First-principles data

HSE06 hybrid DFT predicts that an As dopant on an O site (As_{O}) in baddeleyite-type HfO2 (O site surrounded by 4 Hf atoms averaging 2.20 Å away, m_tot(q = +3) = 0 μB, m_tot(q = +2) = 1 μB, q = +2 not in its ground-state configuration) (remark: it has rearranged away from the named sites; one charge is never the lowest (negative U); such energies were too low in their lab check) has an Eem for electron capture at q = +3 (vertical, if radiative) of 0.42 eV and a vertical photoionization energy for electron emission from charge state +2 of 3.86 eV.